First-principles data

Ba2AuBi (Fm-3m) by DFT-r2SCAN -> lowest optical phonon frequency at Γ (imaginary shown as negative) 34.41 cm^-1